Compound & Space group & System & Theory & Remark & Result \\
\hline
beta-gallium oxide & #12 & titanium–vacancy complex ($\mathrm{Ti_{Ga}}$–$\mathrm{Vac_{Ga}}$), ground-state configuration in each charge state & r²SCAN & its two charges lie on unlike sites or axes; not checked against measurements & transition level above valence band (0/-2) 0.87 eV; pressure coefficient of the transition level's height above the valence band (0/-2) 20 meV/GPa; pressure coefficient of the transition level's depth below the conduction band (0/-2) 25 meV/GPa \\
Ru at the Mo/TaN coincidence phase boundary, (110) plane of Mo against the Ta-terminated (0001) plane of WC-type TaN & - & 1 solute per 1.05 nm², 15:14 surface unit cell match, twist angle 0.4°, TaN strain 1.4% and -0.7% & GGA-PBEsol & the same calculation in r2SCAN missed its lab check; an idealized interface, with no sites tried inside the TaN & Rice-Wang change in the work of separation per solute atom (negative if embrittling) (solute on the TaN fracture surface) -0.06 eV \\
InAl3P4 & P-43m & Na on Al's site, an ordered alloy & HSE & - & distance from the Na atom to its nearest neighbour, P (charge -1) 2.62 Å; displacement of the Na atom from the lattice site (charge -1) 0.19 Å; distance from the Na atom to its nearest neighbour, P (charge -2) 2.61 Å; displacement of the Na atom from the lattice site (charge -2) 0.03 Å \\
amorphous In-Ga-Zn-O (In:Ga:Zn = 2:3:1) & - & O atom (bonded to 2 Ga and 1 Zn at 1.82 to 1.99 Å), quenched structure 5, no defects & r²SCAN with semicore states & such values missed their lab check; a learned potential made the glass & quadrupole coupling C_Q of ¹⁷O 5.60 MHz \\
gas-phase oxidative addition Rh(hfac)(CO)$_{2}$ + SiH$_{2}$Cl$_{2}$ → RhH(SiHCl$_{2}$)(hfac)(CO)$_{2}$, hfac = 1,1,1,5,5,5-hexafluoropentane-2,4-dionate & - & hfac: hexafluoroacetylacetonate & ωB97X-D3(BJ) & - & reaction entropy at 298 K and 1 bar -169.1 J/(mol K); zero-point contribution to the reaction enthalpy 1.9 kJ/mol \\
amorphous InGaZnO4 with 6.9 OH per nm² & - & reaction OH* + NH3 → NH2* + H2O (surface group's replacement), 1.16 nm² cell & r²SCAN+rVV10 & one patch of a glass that a learned potential made & zero-point correction to the activation barrier (from the adsorbed state) 0.00 eV; zero-point correction to the transition-state energy (relative to the separated reactants) 0.12 eV; zero-point correction to the adsorption energy before reaction 0.12 eV; zero-point correction to the reaction energy (from the separated reactants to the separated products) -0.04 eV \\
amorphous SiO$_{2}$ (OSiMe3: 2.1 nm⁻², OH: 2.1 nm⁻²) & - & C atom (in C4H13HfO4; bonded to 3 H and O; C-O 1.44 Å) of reacted Hf(OMe)4 (turned into C4H13HfO4 (with H from the slab, on O)), at a coverage of 0.69/nm² & r²SCAN+rVV10 & one small patch, and a learned potential made the glass; the surface is metastable, as it has a lower form; other products may be lower & bond length C-H 1.09 Å; height above the adsorbate-free surface's top heavy atom -1.7 Å \\
non-crystalline Ga-Zn oxide of metal composition Ga:Zn = 1:2 & - & O atom (bonded to 1 Ga and 2 Zn; to 1 Ga and 3 Zn without the defect; 1.72 Å from the defect) at interstitial H (charge -1; as a hydroxyl; nearest metals Ga at 2.5 Å, Zn at 2.6 Å, Zn at 2.7 Å, Zn at 2.8 Å and Ga at 2.8 Å) & r²SCAN & not checked against measurements; a learned potential made the glass; metals trap two of the electrons, and in HSE06 such forms are almost never as stable as charge +1; without the cell's charged background, about 0.2 eV higher per unit of positive charge; with the core hole its sign may differ & initial-state O 1s binding-energy shift (relative to its element's mean in the defect-free film) 0.03 eV; initial-state O 1s binding-energy shift (relative to the same atom without the defect) -0.25 eV \\